First-principles data

## rhombohedral MgPSe3(0001) covered by 4H SiC(0001)A
r2SCAN+rVV10 with HSE06 band edges results
valence band offset of SiC with respect to MgPSe3: -1.54 eV
conduction band offset of SiC with respect to MgPSe3: -1.40 eV

## Ni2Rh3Pt3 [No. 47]
r2SCAN + spin-orbit coupling results
MAE per unit volume: 0.22 MJ/m³
E_MAE: 0.038 meV per magnetic atom